Task: estimate the GW (G₀W₀@HSE06) result for monoclinic Rb2Au2ZnAs2 (space group C2/m) (start: HSE06).
Answer: calculated band gap 2.99 eV